DFT results

Ra2CuCl6 (#14) by DFT-HSE06 -> magnitude of the largest Cu magnetic moment within atomic spheres 0.67 Bohr magnetons
CaNiIO6 (#149) by DFT-HSE06 -> magnitude of the largest Ni magnetic moment within atomic spheres 0.87 Bohr magnetons
C4H6CuN6Na2O4 (#13) by DFT-HSE06 -> magnitude of the largest Cu magnetic moment within atomic spheres 0.68 Bohr magnetons
MgFe(CO3)2 (#2) by DFT-HSE06 -> magnitude of the largest Fe magnetic moment within atomic spheres 3.52 Bohr magnetons
CrV2O7 (#205) by DFT-HSE06 -> magnitude of the largest Cr magnetic moment within atomic spheres 1.65 Bohr magnetons
LiPaMoO4 (#12) by DFT-HSE06 -> magnitude of the largest Mo magnetic moment within atomic spheres 1.56 Bohr magnetons
LiTiSi2O6 pyroxene by DFT-HSE06 -> magnitude of the largest Ti magnetic moment within atomic spheres 0.70 Bohr magnetons
Bi16O25 (I-42m) by DFT-HSE06 -> magnitude of the largest O magnetic moment within atomic spheres 0.61 Bohr magnetons
AgCoI4 (#82) by DFT-HSE06 -> magnitude of the largest Co magnetic moment within atomic spheres 2.54 Bohr magnetons
TlTiF4 (#15) by DFT-HSE06 -> magnitude of the largest Ti magnetic moment within atomic spheres 0.70 Bohr magnetons
Rb2TlRuCl6 (#87) by DFT-HSE06 -> magnitude of the largest Ru magnetic moment within atomic spheres 0.75 Bohr magnetons
La5NiFe4O15 (#12) by DFT-HSE06 -> magnitude of the largest Fe magnetic moment within atomic spheres 3.97 Bohr magnetons, magnitude of the largest Ni magnetic moment within atomic spheres 1.47 Bohr magnetons
Na3NiO3 (P-1) by DFT-HSE06 -> magnitude of the largest Ni magnetic moment within atomic spheres 1.92 Bohr magnetons, magnitude of the largest O magnetic moment within atomic spheres 0.33 Bohr magnetons
SrMnI4 (#12) by DFT-HSE06 -> magnitude of the largest Mn magnetic moment within atomic spheres 4.65 Bohr magnetons
TlMgRuF6 (#8) by DFT-HSE06 -> magnitude of the largest Ru magnetic moment within atomic spheres 0.66 Bohr magnetons
Ni(NO3)2·4H2O (P-1) by DFT-HSE06 -> magnitude of the largest Ni magnetic moment within atomic spheres 1.75 Bohr magnetons
Sr3NiInO6 (#15) by DFT-HSE06 -> magnitude of the largest Ni magnetic moment within atomic spheres 0.89 Bohr magnetons
Rb2TeF7 (#15) by DFT-HSE06 -> magnitude of the largest Te magnetic moment within atomic spheres 0.16 Bohr magnetons, magnitude of the largest F magnetic moment within atomic spheres 0.14 Bohr magnetons
YCr(BO3)2 (R-3) by DFT-HSE06 -> magnitude of the largest Cr magnetic moment within atomic spheres 2.50 Bohr magnetons
Ba2MgFe2B2P4O18 (#1) by DFT-HSE06 -> magnitude of the largest Fe magnetic moment within atomic spheres 3.44 Bohr magnetons
Li4MnCr3O8 (#12) by DFT-HSE06 -> magnitude of the largest Mn magnetic moment within atomic spheres 3.33 Bohr magnetons, magnitude of the largest Cr magnetic moment within atomic spheres 2.45 Bohr magnetons
Ba(O2)F (#8) by DFT-HSE06 -> magnitude of the largest O magnetic moment within atomic spheres 0.35 Bohr magnetons
Sr2SmCu2NbO8 (#140) by DFT-HSE06 (remark: 4f moments left out) -> magnitude of the largest Cu magnetic moment within atomic spheres 0.68 Bohr magnetons
Bi2NiRhO8 (#10) by DFT-HSE06 -> magnitude of the largest Ni magnetic moment within atomic spheres 1.68 Bohr magnetons, magnitude of the largest Rh magnetic moment within atomic spheres 0.58 Bohr magnetons
MnReF6 (#148) by DFT-HSE06 -> magnitude of the largest Mn magnetic moment within atomic spheres 4.28 Bohr magnetons, magnitude of the largest Re magnetic moment within atomic spheres 1.51 Bohr magnetons
MgCr2O4 (Fd-3m) by DFT-HSE06 -> magnitude of the largest Cr magnetic moment within atomic spheres 2.47 Bohr magnetons; vs experimental value: ordered moment 2.63 μB (for Cr, 4.2 K)
Rb3Sc2TiSe6 (#12) by DFT-HSE06 -> magnitude of the largest Ti magnetic moment within atomic spheres 0.87 Bohr magnetons
Ba2ErCu3O6 (#123) by DFT-HSE06 (remark: 4f moments left out) -> magnitude of the largest Cu magnetic moment within atomic spheres 0.67 Bohr magnetons
SrMn(SeO4)2 (#148) by DFT-HSE06 -> magnitude of the largest Mn magnetic moment within atomic spheres 4.31 Bohr magnetons
C4H16Cl4CuN2O2 (C2/c) by DFT-HSE06 -> magnitude of the largest Cu magnetic moment within atomic spheres 0.67 Bohr magnetons
FeGaSbO6 (#15) by DFT-HSE06 -> magnitude of the largest Fe magnetic moment within atomic spheres 4.07 Bohr magnetons, magnitude of the largest O magnetic moment within atomic spheres 0.50 Bohr magnetons
NaCr(SO4)2 (#147) by DFT-HSE06 -> magnitude of the largest Cr magnetic moment within atomic spheres 2.46 Bohr magnetons